{"formula": "Pb3Sn2SeTe4", "sg": "Cm", "case": "P substituting for Te (site 2 of 4), 1 in 12", "xc": "HSE", "calculated widest band gap in the vicinity of the Fermi level [eV]": 0.471, "calculated HOMO-LUMO energy gap ΔE_HL [eV]": 0.000}
{"formula": "NbZrPb₂O₆", "sg": "R3m", "case": "Ag_Pb defect (site 1 of 2), 1 in 8", "xc": "optB88-vdW", "remark": "doubtful: it includes the strain energy of another functional's geometry", "substitution energy E_sub [eV]": 0.27}
{"formula": "PtSn₄S₉Se", "sg": "P3m1", "case": "neutral Sn_S defect (site 5 of 9), 45-atom cell", "xc": "rVV10", "calculated HOMO-LUMO energy gap ΔE_HL [eV]": 0.000}
{"formula": "CrK₂FrO₄", "sg": "I-42m", "case": "(100)-oriented surface, 15.9 Å film", "xc": "r²SCAN", "ionisation energy [eV]": 2.69}
{"formula": "Ba3Sr3Mg3Zn2HgN3", "sg": "Pmmm", "xc": "PET-OMat-S (machine-learned potential)", "volume [Å3/atom]": 26.7}
{"formula": "In₂Cu₃Pd₄", "sg": "C2/m", "case": "(010)-oriented surface, 4.0 Å film", "xc": "optB88-vdW", "WF [eV]": 4.73}
{"formula": "CaBiTe2Br", "sg": "C2/m", "xc": "GGA-PBEsol", "electron effective mass [m₀]": 0.21}
{"formula": "Cd₈LuS₉", "sg": "Cm", "case": "close pair", "xc": "HSE", "remark": "doubtful: it includes the strain energy of another functional's geometry", "pairwise interaction energy ΔE_int (positive = repulsive) [eV]": 0.553}
{"formula": "chalcopyrite SnCdAs₂", "case": "Ga_Cd defect, 1 in 8", "xc": "GGA-PBEsol", "remark": "doubtful", "substitution energy E_sub [eV]": -0.06}
{"formula": "ScYGe₂", "sg": "Pmc2₁", "case": "neutral Sc_Y defect, 32-atom cell, from the pure elements", "xc": "PET-OMat-S (machine-learned potential)", "formation energy [eV]": 0.15}
{"formula": "rock-salt PbSe", "sg": "Fm-3m", "lab value": "band gap 0.27 eV (halite)", "xc": "HISS", "calculated E_gap [eV]": 0.88}
{"formula": "wakefieldite (VYO₄)", "case": "As_O defect, 1 in 24", "xc": "r²SCAN", "total spin moment m_s of the cell [Bohr magnetons]": 1.003, "largest atomic spin magnetic moment [Bohr magnetons]": 0.362}
{"formula": "Cd3Zn5S5Se3", "sg": "Pm", "xc": "HSE", "calculated widest band gap in the vicinity of the Fermi level [eV]": 2.084, "calculated HOMO-LUMO energy gap ΔE_HL [eV]": 2.084}
{"formula": "InPdTi₆", "sg": "Pm-3", "case": "neutral Ti_Pd defect, 32-atom cell, from the pure elements", "xc": "HSE", "remark": "doubtful: it includes the strain energy of another functional's geometry", "formation energy [eV]": 2.71}
{"formula": "MgZrPdCu", "sg": "F-43m", "xc": "r²SCAN", "N(E) within ~0.2 eV of E_F [states/eV per atom]": 0.750, "mean magnitude of the group velocity on the Fermi surface [10⁵ m/s]": 4.209}
{"formula": "SnSr₂O₄", "sg": "Cmce", "case": "(110)-oriented surface, 10.4 Å film", "xc": "rigid-ion Morse (force field)", "surface energy [J/m^2]": 1.43}
{"formula": "Ga₄Al₄Ti₄Cd₃Li", "sg": "Fmm2", "xc": "MACE-MPA-0 (machine-learned potential)", "compression modulus [GPa]": 94}
{"formula": "Zn₄Cd₃O₇", "sg": "R3m", "case": "neutral Zn_Cd defect (site 1 of 3), 42-atom cell", "xc": "HSEsol", "calculated widest band gap in the vicinity of the Fermi level [eV]": 1.329, "calculated HOMO-LUMO energy gap ΔE_HL [eV]": 1.329}
{"formula": "AlMo", "sg": "P4/nmm", "case": "(100)-oriented surface, 4.8 Å film", "xc": "HSE", "WF [eV]": 3.98}
{"formula": "In₅Zn₂Zr₄", "sg": "P2/m", "case": "Hg_Zn defect, 25% Hg", "xc": "DFT-LDA", "N(E) within ~0.4 eV of E_F [states/eV per atom]": 0.514}
{"formula": "La2HfZrPt2", "sg": "Ibam", "case": "(001) surface, 7.0 Å film", "xc": "r²SCAN+SOC", "remark": "doubtful: it includes the strain energy of another functional's geometry", "surface energy [J/m^2]": 1.42}
{"formula": "PdMnYSi₂", "case": "slab cut parallel to the (100) plane, about 8 Å thick", "xc": "HSE", "calculated E_gap [eV]": 0.00}
{"formula": "Ca₃BPO₃", "sg": "P6₃/mmc", "xc": "HSE", "calculated widest band gap in the vicinity of the Fermi level [eV]": 3.305, "calculated HOMO-LUMO energy gap ΔE_HL [eV]": 3.305}
{"formula": "Ni9Ga3BC2", "sg": "P-3m1", "xc": "r²SCAN", "remark": "doubtful: the cell and its end members may not have kept one structure", "ΔE_mix vs. Pm-3m Ni₃GaC and Pm-3m Ni₃GaB [meV per atom]": 0.039}